Task: estimate the PBEsol on HSE06 geometries result for a complex of Ca on the Hf site and Ta on the Hf site in monoclinic HfO2 (charge -2, spin 1/2, about C1 symmetry, nucleus: Hf with 7 O at 2.04 to 2.24 Å, 3.58 Å from the atom with the most spin) (remark: hardly checked against measurements for such a metal; the isotropic part lacks core polarization).
Answer: ¹⁷⁷Hf isotropic hyperfine parameter a_iso 4.50 MHz and ¹⁷⁷Hf anisotropic hyperfine parameter b (A∥ = a + 2b) -0.24 MHz